DFT results

r2SCAN+rVV10 predicts that ZrTiRu4Sn2 in P4/mmm (temperature: 300) has a share of the heat-carrying phonons' scattering that is by four-phonon collisions at 300 K by the Boltzmann equation in r2SCAN of 5.3 %, a free path beyond which half of the heat is carried at 300 K by the Boltzmann equation in r2SCAN of 38.9 nm and a rise in the lattice thermal conductivity in r2SCAN with dispersion forces at 300 K with one isotope of each element of 22.1 %.
r2SCAN with independent particles and HSE06's gap, where absorption reaches 1 per μm gives BiNbO4 in Pnna (gap: HSE06, wavelength: 365, thickness: 500) (remark: by direct transitions alone, 0.20 eV above the indirect gap) a photon energy at which absorption reaches 1 per μm of 4.62 eV.